Calculated properties

| Formula | Case | Functional | Remark | Result |
|---|---|---|---|---|
| methylated amorphous SiO2 with 2.8 Si-CH3/nm² and 1.4 OH/nm² (model of SiOCH) | tetrakis(dimethylamido)hafnium adsorbed on a full inhibitor layer of bis(dimethylamino)dimethylsilane (bound by SiMe2(NMe2)2 + H* → SiC4H12N* + C2H7N; 0.7 per nm²), 1.45 nm² cell | transition-state theory on optB88-vdW//r2SCAN+rVV10 | not checked against measurements; one patch of a glass that a learned potential made; the slab may have a lower form; with estimated vibrations | Arrhenius activation energy of molecular desorption (250 °C) 1.02 eV; log10 of the rate constant of molecular desorption in s⁻¹ (150 °C) 6.9; log10 of the rate constant of molecular desorption in s⁻¹ (250 °C) 9.3; log10 of the rate constant of molecular desorption in s⁻¹ (350 °C) 10.8 |
| amorphous Si3N4 film surface with NH2 and NH site densities of 4.3 and 4.3 nm⁻², respectively | tetrakis(ethylmethylamido)hafnium adsorbed on a full inhibitor layer of acetylacetone (enol) (bound by Hacac + NH2* → C5H7O2* + NH3; 3.4 per nm²), less one molecule per cell,, 1.16 nm² cell | transition-state theory on HSE06-D3(BJ)//r2SCAN+rVV10 | not checked against measurements; crowded by its periodic images; one patch of a glass that a learned potential made; the slab has a lower form; with estimated vibrations | Arrhenius activation energy of molecular desorption (250 °C) 1.00 eV; log10 of the rate constant of molecular desorption in s⁻¹ (150 °C) 10.0; log10 of the rate constant of molecular desorption in s⁻¹ (250 °C) 12.3 |
| W(110) with a (2×1) overlayer of 0.5 ML O in threefold hollow sites | MoF6 adsorbed, 1.13 nm² cell | transition-state theory on rev-vdW-DF2//r2SCAN+rVV10 | not checked against measurements; includes a rearrangement of the surface | Arrhenius activation energy of molecular desorption (250 °C) 1.13 eV; log10 of the rate constant of molecular desorption in s⁻¹ (150 °C) 3.5; log10 of the rate constant of molecular desorption in s⁻¹ (250 °C) 6.1; log10 of the rate constant of molecular desorption in s⁻¹ (350 °C) 7.9; log10 of the rate constant of molecular desorption in s⁻¹ (450 °C) 9.1 |